Simulation summary

When a neutral nitrogen interstitial defect in V₃TiC₂P₂ [No. 156] (periodic cell with 32 atoms) is calculated with DFT (r2SCAN), the density of states within about 0.4 eV of the Fermi level is 0.423 states/eV per atom. When a cobalt dopant on a nickel site in Al₄Ni₂RhIr [No. 123] (1/8 substitution) is calculated with DFT (PBEsol), the density of states within about 0.4 eV of the Fermi level is 0.411 states/eV per atom.